Calculated properties

| Formula | Space group | Functional | Calculated band-gap energy [eV] | experiment |
|---|---|---|---|---|
| In₃O₆Sc | Ibca | r²SCAN | 2.4 | - |
| Ir₂LaO₆ | P3̄1m | HSE | 0.7 | - |
| half-Heusler LiMgSb | F-43m | r2SCAN+rVV10 | 1.5 | - |
| 4H-AlN | P6₃mc | HSE | 5.3 | AlN (4H, P63mc): band gap 5.9 eV (film, 298 K, approximate value, epitaxial layer on 4H-SiC, reflectance spectra) |